| compound | system | theory | remark | transition level above valence band of amorphous In3GaZn2O8 (+2/+1) [eV] | transition level above valence band of amorphous In3GaZn2O8 (+1/0) [eV] |
|---|---|---|---|---|---|
| substitutional Mg on an In site with added H near the amorphous Al$_{2}$O$_{3}$/amorphous In$_{3}$GaZn$_{2}$O$_{8}$ interface | 2.4 Å from interface 1 on the amorphous In$_{3}$GaZn$_{2}$O$_{8}$ side | HSE06 | one site in one model; a metastable level; the glass itself may hold the carrier; this method missed its lab check | 1.85 | 0.31 |